With PBEsol, we obtain for the band of the O-H stretch of hydrogen-bonded OH bonded to Si (the 2nd highest in wavenumber of 4 such; one mode per cell) at the reacting site before the step Si-O-H* + HfCl4 → Si-O-HfCl3* + HCl (earlier: SiCl4 binds at O-H and loses Cl as HCl, then H2O replaces the grafted group's Cl with OH, releasing HCl (three times)) on α-cristobalite SiO2(101) surface with 4.9 single silanol groups per nm² (cell area 1.6 nm²) (remark: not checked against measurements) an IR band intensity per simulation cell (electric field along the surface normal) of 39 km/mol.